Simulation summary

AgYSe2 (P212121), Se self-interstitial (Se_i) by r²SCAN with HSE06 band edges (remark: further charges may be stable) -> unpaired electrons (charge 0) 0.00, unpaired electrons (charge -1) 1, unpaired electrons (charge -2) 0.00
PbCsAsO4 (P21/m), Mo substituting for As (Mo_As) by r²SCAN with HSE06 band edges (remark: further charges may be stable) -> unpaired electrons (charge +1) 0.00, unpaired electrons (charge 0) 1, unpaired electrons (charge -1) 0.00, unpaired electrons (charge -2) 1
Ba4Sn3O10 (I4/mmm), Sn vacancy, site 2a at 0 0 0 by r²SCAN with HSE06 band edges -> unpaired electrons (charge +2) 0.00, unpaired electrons (charge +1) 1, unpaired electrons (charge 0) 2, unpaired electrons (charge -3) 1, unpaired electrons (charge -4) 0.00
PtZnSr3O6 (R-3c), Co substituting for Zn (Co_Zn) by r²SCAN with HSE06 band edges -> unpaired electrons (charge +2) 1, unpaired electrons (charge 0) 3
AlGaN2 (P3m1), N antisite on the Al site (N_Al) by r²SCAN with HSE06 band edges -> unpaired electrons (charge +2) 0.00, unpaired electrons (charge +1) 1, unpaired electrons (charge 0) 0.00, unpaired electrons (charge -1) 1, unpaired electrons (charge -2) 0.00, unpaired electrons (charge -3) 1
Zn2TeSe (I-42d), Te on Zn's site by r²SCAN+rVV10 with HSE06 band edges -> unpaired electrons (charge +2) 0.00, unpaired electrons (charge +1) 1, unpaired electrons (charge 0) 0.00, unpaired electrons (charge -1) 1, unpaired electrons (charge -2) 0.00
Ga7InAs8 (F-43m), Fe substituting for Ga (Fe_Ga), on the 24g position, fractional coordinates 0.0, 0.25, 0.25 by r²SCAN with HSE06 band edges -> unpaired electrons (charge 0) 5, unpaired electrons (charge -1) 4
Li5La5Si4N12 (P-4b2), Mg on La's site, site 2d at 0 0.5 0.5 by r²SCAN with HSE06 band edges (remark: further charges may be stable) -> unpaired electrons (charge 0) 1, unpaired electrons (charge -1) 0.00